DFT results

When orthorhombic BeUO4 (Cmcm) (compare: mixture) is calculated with PBE against the same mixture, the energy in PBE above the mixture of its competing phases is 44 meV per atom.
We ran PBE against the same mixture on cubic Ti7N8 (Fm-3m) (compare: mixture) and found that its energy in PBE above the mixture of its competing phases is 11 meV per atom.